Simulation summary

Compound; Space group; System; Method; Remark; Result
Mg5HgO6; P2/m; -; mBJ; -; harmonic average of the effective mass of holes over crystal directions 1.425 m_0
MgTlBiCl6; P312, no. 149; -; DFT-LDA; -; harmonic average of the effective mass of holes over crystal directions 2.686 m_0
KNbS3; Amm2, no. 38; -; r2SCAN meta-GGA; doubtful: it relaxed to a cell whose proportions differ from the given one's by over 8%; harmonic average of the effective mass of holes over crystal directions 0.649 m_0
Ag2GeCdCl6; R3, no. 146; -; r2SCAN meta-GGA; -; harmonic average of the effective mass of holes over crystal directions 1.526 m_0
BaSr5SSe3Te2; Cm, no. 8; -; vdW-DF-C09; -; harmonic average of the effective mass of holes over crystal directions 0.423 m_0
MgIn2GeN4; I-42m, no. 121; -; r2SCAN meta-GGA; -; "harmonic average of the effective mass of holes over crystal directions 0.338 m_0; isotropic shear modulus μ (Hill approximation) 69.93 GPa; Young's modulus (Voigt–Reuss–Hill average) 181.5 GPa; C11 211.0 GPa; C12 113.9 GPa"
NaLiCa2AsP; Pmm2, no. 25; 1/1 superlattice; DFT-LDA; doubtful; harmonic average of the effective mass of holes over crystal directions 2.609 m_0
Hf2N2S; I4/mmm, no. 139; -; r2SCAN+SOC; -; harmonic average of the effective mass of holes over crystal directions 0.702 m_0
Fr2PbCl4; I4/mmm, no. 139; -; r2SCAN meta-GGA; -; harmonic average of the effective mass of holes over crystal directions 0.377 m_0
In4GaAlN6; P3m1, no. 156; -; SCAN+rVV10; -; harmonic average of the effective mass of holes over crystal directions 0.218 m_0
La2TeSeO6F2; P1, no. 1; -; SG4; -; harmonic average of the effective mass of holes over crystal directions 2.359 m_0
KLiTlTaSe4; I222, no. 23; -; DFT (PBEsol); -; "harmonic average of the effective mass of holes over crystal directions 0.949 m_0; isotropic shear modulus μ (Hill approximation) 9.91 GPa; Young's modulus (Voigt–Reuss–Hill average) 25.99 GPa; ν_H 0.311; longitudinal sound velocity v_l (polycrystalline) 2.497 km s⁻¹"
Mg2CdZnO4; P3m1, no. 156; -; PBEsol+D3(BJ); -; harmonic average of the effective mass of holes over crystal directions 1.017 m_0
Cs2TaSCl5; I4mm; -; r2SCAN meta-GGA; -; harmonic average of the effective mass of holes over crystal directions 2.124 m_0
Sb2GeO5; Cmc21; -; r2SCAN meta-GGA; doubtful; harmonic average of the effective mass of holes over crystal directions 1.859 m_0
LaLu3Se4F4; Imm2, no. 44; -; DFT (PBEsol); -; "harmonic average of the effective mass of holes over crystal directions 0.656 m_0; maximum phonon frequency at Γ (simulation cell) 474.7 cm^-1"